First-principles data

* NbSiC2 (P63mc), (10-10) surface, 8.3-Å-thick slab: SevenNet-l3i5 (machine-learned potential) γ_surf 1.5 J/m^2
* HfTaC2 (R-3m), (11-20) surface, 6.3 Å film: DFT (LDA) mean distance to the closest neighbouring atom 2.098 Å, slab thickness d between the centres of the outermost atoms 4.680 Å, minimum interatomic distance 2.040 Å
* GeSb2Se4 (R3m), neutral Se-on-Sb antisite defect (site 1 of 2), 28-atom simulation cell, with respect to the elemental phases: rev-vdW-DF2 E_form 1.3 eV
* ordered Hf0.75Zr0.25S1.75Se0.25 (P1), vanadium atom occupying a Hf lattice site (site 2 of 3), 1/6 substitution: DFT-HSE06 (remark: doubtful) net μ_spin per cell 1 Bohr magnetons, largest local magnetic moment (spin contribution) 1.373 Bohr magnetons
* Pt3TeSSe4 (Cm): r2SCAN+rVV10 calculated bandgap energy 0.0 eV
* C16 Zr2Ni: DFT-PBEsol density of states within about 0.2 eV of the Fermi energy 1.087 states/eV per atom
* Pt2Ga3 (P-3m1), (0001) surface, 5.2 Å film: DFT-PBE (remark: doubtful) density of states within about 0.2 eV of the Fermi energy 0.293 states/eV per atom
* tetragonal MoO2, (100) surface, 11.7-Å-thick slab: DFT (LDA) (remark: doubtful: it includes the strain energy of another functional's geometry) γ_surf 1.7 J/m^2
* scandium thallium sulfide ScTlS2 (P63/mmc), (11-20) surface, 5.6-Å-thick slab: DFT-r2SCAN ionisation energy 4.7 eV
* PdNi (R-3m), (11-20) surface, 8.0 Å film: DFT (LDA) calculated bandgap energy 0.0 eV
* ordered Hf0.5Ti0.5SSe (Cm), free-standing 2D crystal, 2 layers thick: r2SCAN+rVV10 calculated bandgap energy 0.4 eV
* Li16Nb2N8O (R-3), neutral Li vacancy (next to 5 Li and 4 N), 27-atom simulation cell, with respect to the elemental phases: DFT-PBE E_form 2.6 eV